Calculated properties

magnesium indate (MgIn₂O₄) (space group Cm, #8) / r2SCAN / In 5s orbital occupancy per atom 0.6 / centre of gravity of the occupied In 5s states with respect to the top of the valence band -4.52 eV / In 5p orbital occupancy per atom 0.7 / centre of gravity of the occupied In 5p states with respect to the top of the valence band -2.79 eV / O 2p orbital occupancy per atom 5.1 / centre of gravity of the occupied O 2p states with respect to the top of the valence band -1.86 eV
PdAsSe (space group P2₁3, #198) / r2SCAN / Se 4p orbital occupancy per atom 4.3 / centroid of the occupied Se 4p PDOS (E_F = 0) -3.99 eV
LaTaAsO (space group P4/nmm, #129) / r2SCAN / As 4s orbital occupancy per atom 1.6 / centroid of the occupied As 4s PDOS (E_F = 0) -11.13 eV / As 4p orbital occupancy per atom 3.7 / centroid of the occupied As 4p PDOS (E_F = 0) -3.13 eV / O 2p orbital occupancy per atom 4.7 / centroid of the occupied O 2p PDOS (E_F = 0) -3.63 eV
Ag2GeTeO6 (space group P-31c) / r2SCAN / Ag 4d orbital occupancy per atom 9.9 / centre of gravity of the occupied Ag 4d states with respect to the top of the valence band -1.54 eV / Ge 4s orbital occupancy per atom 0.6 / centre of gravity of the occupied Ge 4s states with respect to the top of the valence band -8.55 eV / Ge 4p orbital occupancy per atom 0.9 / centre of gravity of the occupied Ge 4p states with respect to the top of the valence band -5.61 eV
Li4Dy3BiS8 (space group R-3m) / r2SCAN / Dy 5d orbital occupancy per atom 1.8 / Bi 6s orbital occupancy per atom 2.0 / centre of gravity of the occupied Bi 6s states with respect to the top of the valence band -9.46 eV / Bi 6p orbital occupancy per atom 2.1 / S 3p orbital occupancy per atom 4.9 / centre of gravity of the occupied S 3p states with respect to the top of the valence band -2.01 eV
Ca₃Au₉Al₂ (space group Immm, #71) / r2SCAN / Au 5d orbital occupancy per atom 9.7 / centroid of the occupied Au 5d PDOS (E_F = 0) -4.77 eV / Al 3p orbital occupancy per atom 2.5 / centroid of the occupied Al 3p PDOS (E_F = 0) -3.89 eV
ScRhIrZn (space group F-43m) / r2SCAN / Zn 3d orbital occupancy per atom 10 / centroid of the occupied Zn 3d PDOS (E_F = 0) -6.71 eV
TlInICl (space group R3m, #160) / r²SCAN+rVV10 / I 5p orbital occupancy per atom 5.2 / centre of gravity of the occupied I 5p states with respect to the top of the valence band -2.48 eV / Cl 3p orbital occupancy per atom 5.4 / centre of gravity of the occupied Cl 3p states with respect to the top of the valence band -3.31 eV